{"formula": "Ga₂SSeTe", "sg": "Cm", "xc": "PBEsol", "volume [Å³ per atom]": 25.7}
{"formula": "HgHI", "sg": "P1", "case": "sheet, 1 layer", "xc": "PET-OMat-S+D3(BJ) (machine-learned potential)", "formation energy [eV per atom]": -0.27}
{"formula": "(010)-oriented AgScTe₂O₈ surface", "sg": "Cmmm", "case": "thickness t = 10.7 Å", "xc": "HSEsol", "calculated band gap [eV]": 1.05}
{"formula": "ZrTiZnGa", "sg": "I-4m2", "case": "Li substituting for Ga, 20% Li", "xc": "HSE06", "density of states within about 0.4 eV of the Fermi level [states/eV per atom]": 0.573}